Calculated properties

When an ordered alloy with aluminum at a site fraction x = 1/8 on the titanium sublattice of TiN in Fm3̄m (neutral Ti7AlN8 cell of symmetry Fm-3m, in tension along [100], other stresses relaxed) is calculated with r²SCAN, the shortest Al–N bond length at peak stress among bonds present in the unstrained crystal is 1.98 Å, the d_max(Al–N) at peak stress over pairs that are neighbors at zero strain is 2.44 Å, the shortest Ti–N bond length at peak stress among bonds present in the unstrained crystal is 2.06 Å and the d_max(Ti–N) at peak stress over pairs that are neighbors at zero strain is 2.42 Å.